DFT results

Compound & Symmetry & System & Functional & Remark & Anisotropic component (A∥ − A_iso)/2 of the ⁹¹Zr hyperfine tensor [MHz] \\
\hline
monoclinic ZrO2 & #14 & scandium-carbon pair (ScZr–CO), charge +1, spin 1, on the O site with 3 Zr at a mean 2.09 Å, about C1 symmetry, nucleus: Zr with 6 O at 2.04 to 2.33 Å and 1 C at 2.46 Å, 2.46 Å from the atom with the most spin & r2SCAN on HSE06 geometries & the isotropic part lacks core polarization; in a test radical the isotropic part was over 25% off the all-electron value & -5.05 \\
ordered Hf0.5Zr0.5O2 & #7 & hydrogen-yttrium pair (H_i–Y_Zr), polar orthorhombic phase, Hf and Zr in alternate (001) planes, charge -1, spin 1/2, about C1 symmetry, nucleus: Zr with 7 O at 2.05 to 2.25 Å, 3.53 Å from the atom with the most spin & PBEsol on HSE06 geometries & hardly checked against measurements for such a metal; this charge is never the stable one; the orbital term is left out, and may be large; the isotropic part lacks core polarization & 1.47 \\